DFT results

Calculations on amorphous SiO2/largely crystalline HfO2 with a layer of Be oxide with r²SCAN (remark: a learned potential made the glass) yield a ΔV_th of 0.151 V.

With r²SCAN, we obtain for the amorphous-SiO2/mostly crystalline HfO2 interface with an oxide layer of V and W in a 50:50 ratio (remark: a learned potential made the glass) a ΔV_th of -0.227 V, a thickness increase of 4.048 Å and an energy per cation with respect to the bulk crystalline oxide of -0.025 eV.